Q: What does PBEsol give for a neutral N-site vacancy (4-fold site) in Ca3Li4N6Si2 (C2/m) (30-atom cell)?
A: The net μ_spin per cell is 1 μ_B and the largest atomic spin magnetic moment is 0.075 μ_B.